Computed values

| formula | space group | system | functional | remark | result |
|---|---|---|---|---|---|
| boron atom adsorbed on the (111) surface of molybdenum | - | 1.9 B atoms/nm², most stable site | rev-vdW-DF2 | - | frequency ν of the softest of the three localized B modes with the host held fixed 114 cm⁻¹; median of the three boron vibration frequencies in the rigid-lattice approximation 125 cm⁻¹; frequency ν of the stiffest of the three localized B modes with the host held fixed 530 cm⁻¹ |
| clean strained-Si (001) surface (2×1, −3.0% in-plane strain) | - | neutral N atom on Si's site, 2.22 nm² cell | r²SCAN+rVV10 | this method missed its lab check; includes a rearrangement of the surface | E_seg, 9th → 1st (outermost) layer (negative if favorable) -2.20 eV; segregation energy from layer 9 to layer 3 (between dimer rows), negative if favorable 0.07 eV; E_seg(9→3), site below a dimer row, negative = favourable -1.33 eV; E(layer 4, between dimer rows) − E(layer 9) -0.01 eV; E_seg(9→4), site below a dimer row, negative = favourable -1.41 eV; sixth-layer segregation energy, referenced to the ninth layer, negative if favourable -0.03 eV |
| amorphous In-Ga-Zn-O (In:Ga:Zn = 5:1:6) | - | O atom (bonded to 1 In, 1 Ga and 2 Zn; to 1 In, 1 Ga and 1 Zn without the defect; 2.16 Å from the defect) at an O vacancy (charge +2; the missing O was bonded to 4 Zn; nearest metals Zn at 2.0 Å, Zn at 2.1 Å, Zn at 2.1 Å, Zn at 2.3 Å and Ga at 3.3 Å) | r2SCAN | such values missed their lab check; a learned potential made the glass | C_Q (e²qQ/h) of ¹⁷O 3.88 MHz; asymmetry parameter η of the electric field gradient tensor 0.51 |
| amorphous InGaZnO4 bearing 6.9 OH groups per square nanometer | - | C atom (in C6H17HfN2O; bonded to 3 H and N; C-N 1.47 Å) of the adsorbed product of the step O-Hf(NEtMe)3* + H2O → O-Hf(NEtMe)2(OH)* + HNEtMe (earlier: Hf(NEtMe)4 binds at O-H and loses NEtMe as HNEtMe), coverage 0.86 per nm² | PBEsol ΔSCF on r²SCAN+rVV10 geometries | not checked against measurements; one small patch, and a learned potential made the glass; the surface is metastable, as it has a lower form; the product may have lower forms | core-level shift of C 1s, referenced to C bonded to 3 H and N in isolated Hf(NEtMe)4, mean of 4 such atoms -0.81 eV |
| Mg atom dissolved interstitially in amorphous W2N | - | relaxed from the largest voids, mean over sites | RPBE on r²SCAN geometries | the same calculation in r2SCAN missed its lab check; a learned potential made the glass; the glass settled further at some sites; an estimate, as the glass settled further at some sites; single hops understate the barrier to diffusion | dissolution energy at the saddle point of the lowest-barrier hop, relative to bulk Mg 1.61 eV |
| amorphous In-Ga-Zn oxide (In:Ga:Zn = 3:2:1) | - | Zn atom (bonded to 5 O; 2.82 Å from the defect) at an O vacancy holding one H (charge +1; as H on metal; the missing O was bonded to 2 In, 1 Ga and 1 Zn; nearest metals In at 2.0 Å, In at 2.1 Å, Ga at 2.7 Å, Zn at 2.9 Å and Zn at 3.0 Å) | r2SCAN | such values missed their lab check; a learned potential made the glass | C_Q (e²qQ/h) of ⁶⁷Zn 28.8 MHz; asymmetry parameter η of the electric field gradient tensor 0.47 |
| β-Ga2O3 | - | V_Ga–Zr_Ga center, on the Ga site with 4 O neighbours at a mean 1.84 Å and the Ga site with 4 O neighbours at a mean 1.84 Å, net spin 2 μB at charge +2 and 1 μB at charge +1 | HISS + one-dimensional multiphonon theory with HSE06 coupling | the same atoms are lower as another defect; one charge is never the lowest (negative U); the pair isn't bound at some charges; the carrier changes its orbital on the way; one vibration describes it poorly; other routes probably dominate; such values missed their lab check badly, and real capture can be far faster | direct NMP electron capture cross section, 300 K, charge state +2 8e-18 cm² |
| Al3Ir | P6_3/mmc | substrate-free layer, 0.83 nm thick, parallel to the (10-10) plane, 7 atomic layers, both faces Al-terminated | PBEsol + non-self-consistent spin-orbit coupling on rescaled r²SCAN geometries | - | DOS at EF 0.245 states/(eV atom) |
| MoSi2(110) surface step SiBr3N(CH3)2(a) → SiBr2N(CH3)2(a) + Br(a) (tetragonal phase, Mo/Si-terminated) | - | - | harmonic transition-state theory on RPBE//rev-vdW-DF2 | an adsorbate has partly split; further bonds break past the saddle | log10 of the forward rate constant in s⁻¹ at 200 °C 6.5; log10 of the forward rate constant in s⁻¹ at 300 °C 7.2; log10 of the forward rate constant in s⁻¹ at 400 °C 7.8 |
| Al(CH3)3* → Al(CH3)2* + CH3* over IrAl(110) terminated by Al and Ir, PF3 precoverage 2.9 nm⁻² | - | 1.02 nm² cell | RPBE//rev-vdW-DF2 | a bond is so stretched that an adsorbate may be little more than its pieces; an adsorbed state may be short-lived; no saddle, as the path falls straight to the products; the reactant is unbound in this method, so this means little | proposed-path barrier height above the adsorbed initial state 0.17 eV |
| 4H-CSi | P6_3mc | Ti_Si–Si_C center, 4H polytype, charge +1, spin 1/2, on the quasi-cubic site of C and the quasi-cubic site of Si, about C3v symmetry, nucleus: Ti with 4 C at 1.97 to 2.16 Å and 4 Si at 2.49 to 2.57 Å, part of the defect, 2.49 Å from the atom with the most spin | HSE06 | transition-metal guests' couplings missed their lab check; much of the isotropic part may be the PAW potential's error; the orbital term is left out, and may be large | smallest-magnitude principal value of the ⁴⁷Ti hyperfine tensor -7.78 MHz; intermediate-magnitude principal value of the ⁴⁷Ti hyperfine tensor 11.5 MHz; largest-magnitude principal value of the ⁴⁷Ti hyperfine tensor 11.5 MHz; core-polarization contribution to the ⁴⁷Ti isotropic hyperfine coupling 9.42 MHz |
| Co diffusion along the Σ5 (210)[001] symmetric tilt grain boundary in fcc Rh | - | - | RPBE | the same calculation in r2SCAN missed its lab check | migration barrier of the Co_Rh–V_Rh complex in the [001] direction 1.17 eV; migration barrier of the Co_Rh–V_Rh complex in the [1-20] direction 1.43 eV; activation energy for migration of the Co interstitial or interstitialcy along [001] 1.17 eV; activation energy for migration of the Co interstitial or interstitialcy along [1-20] 1.68 eV |